DFT results

La₂NCl (space group R3̄m)
functional: anisotropic Eliashberg theory in PBEsol
superconducting temperature by anisotropic Eliashberg theory: 0.0 K

intermetallic Ca₂Cu₂Ga (space group Immm)
functional: anisotropic Eliashberg theory in PBEsol
superconducting temperature by anisotropic Eliashberg theory: 0.0 K

Pd₆SiAs₂ (space group P6̄2m)
functional: anisotropic Eliashberg theory in PBEsol
superconducting temperature by anisotropic Eliashberg theory: 0.5 K

YIrP (space group I41md)
functional: anisotropic Eliashberg theory in PBEsol
superconducting temperature by anisotropic Eliashberg theory: 5.1 K

intermetallic BaCd₂ (space group Imma)
functional: anisotropic Eliashberg theory in PBEsol
superconducting temperature by anisotropic Eliashberg theory: 0.1 K

RaSrHg (space group I4mm)
functional: anisotropic Eliashberg theory in PBEsol
superconducting temperature by anisotropic Eliashberg theory: 0.1 K

Na2SrZn (space group P4mm)
functional: anisotropic Eliashberg theory in PBEsol
superconducting temperature by anisotropic Eliashberg theory: 0.0 K

L12 La₃In
functional: anisotropic Eliashberg theory in PBEsol
superconducting temperature by anisotropic Eliashberg theory: 11.0 K
experiment: superconducting temperature = 10.4 K (Cu3Au type)

intermetallic Zr₂NbCuZn₂ (space group P4/mmm)
functional: anisotropic Eliashberg theory in PBEsol
superconducting temperature by anisotropic Eliashberg theory: 2.7 K

L21 YAg₂In
functional: anisotropic Eliashberg theory in PBEsol
superconducting temperature by anisotropic Eliashberg theory: 0.1 K

intermetallic Zr₆IrPb₂ (space group P6̄2m)
functional: anisotropic Eliashberg theory in PBEsol
superconducting temperature by anisotropic Eliashberg theory: 3.7 K

zirconium germanide (Zr₃Ge) (space group Pm3̄n)
functional: anisotropic Eliashberg theory in PBEsol
superconducting temperature by anisotropic Eliashberg theory: 12.1 K
experiment: Zr3Ge (tP32 (Ti3P), P42/n): superconducting temperature = 0.4 K

ThB₆ (thorium hexaboride) (space group Pm3̄m)
functional: anisotropic Eliashberg theory in PBEsol
superconducting temperature by anisotropic Eliashberg theory: 0.0 K
experiment: superconducting temperature = 0.74 K (CaB6 type)

intermetallic LiZr₂TcIn₂ (space group P4/mmm)
functional: anisotropic Eliashberg theory in PBEsol
superconducting temperature by anisotropic Eliashberg theory: 6.0 K

ZrSnTe (space group P4/nmm)
functional: anisotropic Eliashberg theory in PBEsol
superconducting temperature by anisotropic Eliashberg theory: 0.0 K

intermetallic RuIrBe₂ (space group Fm3̄m)
functional: anisotropic Eliashberg theory in PBEsol
superconducting temperature by anisotropic Eliashberg theory: 4.7 K

scandium thallium carbide (Sc₂TlC) (space group P6₃/mmc)
functional: anisotropic Eliashberg theory in PBEsol
superconducting temperature by anisotropic Eliashberg theory: 0.0 K

Rh₂BH (space group P6₃/mmc)
functional: anisotropic Eliashberg theory in PBEsol
superconducting temperature by anisotropic Eliashberg theory: 1.3 K

intermetallic Pt₂CdBi (space group P6̄m2)
functional: anisotropic Eliashberg theory in PBEsol
superconducting temperature by anisotropic Eliashberg theory: 0.0 K

intermetallic ScTiAl₆ (space group Fm3̄m)
functional: anisotropic Eliashberg theory in PBEsol
superconducting temperature by anisotropic Eliashberg theory: 0.0 K

intermetallic Ra₂Pt (space group P3̄m1)
functional: anisotropic Eliashberg theory in PBEsol
superconducting temperature by anisotropic Eliashberg theory: 0.0 K

damiaoite (PtIn₂)
functional: anisotropic Eliashberg theory in PBEsol
superconducting temperature by anisotropic Eliashberg theory: 0.0 K

Zr3Ru3As2P (space group P-62m)
functional: anisotropic Eliashberg theory in PBEsol
superconducting temperature by anisotropic Eliashberg theory: 10.4 K

intermetallic KCd₂ (space group Imma)
functional: anisotropic Eliashberg theory in PBEsol
superconducting temperature by anisotropic Eliashberg theory: 0.3 K

TiSeS (space group P3̄m1)
functional: anisotropic Eliashberg theory in PBEsol
superconducting temperature by anisotropic Eliashberg theory: 1.3 K

intermetallic LiZnAl₆ (space group Fm3̄m)
functional: anisotropic Eliashberg theory in PBEsol
superconducting temperature by anisotropic Eliashberg theory: 1.3 K

β-niobium monohydride
functional: anisotropic Eliashberg theory in PBEsol
superconducting temperature by anisotropic Eliashberg theory: 0.0 K

sodium tin antimonide (NaSn₂Sb₂) (space group R3̄m)
functional: anisotropic Eliashberg theory in PBEsol
superconducting temperature by anisotropic Eliashberg theory: 2.3 K

LiCuH3 (space group Pm-3m)
functional: anisotropic Eliashberg theory in PBEsol
superconducting temperature by anisotropic Eliashberg theory: 20.6 K

CsCl-type MgRh (space group Pm-3m)
functional: anisotropic Eliashberg theory in PBEsol
superconducting temperature by anisotropic Eliashberg theory: 0.0 K

intermetallic ThIn₃ (space group Pm3̄m)
functional: anisotropic Eliashberg theory in PBEsol
superconducting temperature by anisotropic Eliashberg theory: 0.0 K